First-principles data

At the r2SCAN molecular dynamics level, a recoil event initiated on the hafnium sublattice of HfO2 (hafnium(IV) oxide) (monoclinic baddeleyite, a < b < c, β = 99°, bonded to 7 O, 192-atom supercell at 0 K, recoil along [-0.66 0.46 -1], 10° from pointing at a bonded neighbour, impact parameter 0.4 Å to the O atom 2.2 Å ahead, single trajectory at 61.6 eV recoil energy) shows a number of surviving Hf vacancies of 1, a number of surviving O vacancies of 1, a final N_int + N_off-site + N_antisite of 3, a number of same-species replacements of 2 and a final PKA displacement of 4.9 Å.